Within PBEsol, one adsorbed Cu atom on an Rh(111) substrate is found to have a distance to the nearest Rh atom (at the easiest hop's saddle) of 2.40 Å, a height above the clean surface's outermost atom (at the easiest hop's saddle) of 1.93 Å, a Bader charge (at the easiest hop's saddle) of 0.18 e and a magnitude of its Hirshfeld spin moment (at the easiest hop's saddle) of 0.00 μB.